Simulation summary

We ran GGA-PBEsol on a sheet of Sn3SSe5 (remark: doubtful) and found that its electron affinity is 5.19 eV.